Calculated properties

According to r2SCAN+D4, AlSiCN (space group P3m1) has a minimum VB1–VB2 splitting over states near the VBM of 0.00 eV, a mh* along the lightest direction of 0.76 m₀, a mh* along the heaviest direction of 5.00 m₀ and a splitting between the top two valence bands at the VBM of 0.00 eV.
At the Boltzmann equation in PET-MAD, on a structure that the potential relaxed and DFT didn't level, Y2SO6 (space group C2/c) (temperature: 300) shows a mean phonon thermal conductivity κph at 300 K from the Peierls-Boltzmann equation with a learned interatomic potential of 4.16 W m⁻¹ K⁻¹, a largest eigenvalue of the κl tensor at 300 K (MLIP + BTE) of 5.28 W m⁻¹ K⁻¹, a MLIP-BTE phonon thermal conductivity at 300 K, minimised over all directions of 2.76 W m⁻¹ K⁻¹, a κL anisotropy (max/min) at 300 K from the phonon BTE with an ML potential of 1.91, a directionally averaged lattice thermal conductivity κL of the isotopically pure crystal at 300 K from the phonon BTE with an ML potential of 4.19 W m⁻¹ K⁻¹ and a MLIP-BTE average phonon linewidth normalized by frequency at 300 K of 1.8 %.
At the r2SCAN+rVV10 level, RbAuI3 (space group C2/m) shows a splitting between the top two valence bands at the VBM of 0.44 eV, a minimum interband spacing to the next-higher band over near-edge electron states of 2.41 eV and a minimum VB1–VB2 splitting over states near the VBM of 0.25 eV.
At the r2SCAN meta-GGA level, Hg3S2F2 (space group No. 199) shows a maximum zone-center phonon frequency without the nonanalytic correction of 322 cm⁻¹, a wavenumber of the most intense infrared absorption band of 115 cm⁻¹, a strength of the most intense infrared absorption line normalised to the summed strength of all lines of 34 %, a maximum IR mode intensity of 490 km/mol per formula unit and a volume-normalised total infrared band strength of 10.51 km/mol per Å³.